Calculated properties

Mg-Zn-Ga compound Mg2ZnGa (space group I4/mcm) by DFT (r2SCAN) → hyperbolic bandwidth 0.00 eV, CIE 1976 a,b chroma 2, CIELAB lightness 93, a* 0.00, b* component in CIE L*a*b* color space 2, plasma energy (minimum over polarisation directions) 5.60 eV